Simulation summary

the reaction MoCp(CO)2(NO)* → Mo(cyclo[CCHCHCHCH])(CO)2(NO)* + H* on Mo(110) precovered with 6.8 O per nm² (1.75 nm² cell) was studied in RPBE//rev-vdW-DF2 (remark: an adsorbed state may be short-lived; the barrier may be too high, as the path starts above the reactants' lowest state), where its forward barrier Ea,fwd, referenced to the adsorbed reactant equals 1.89 eV.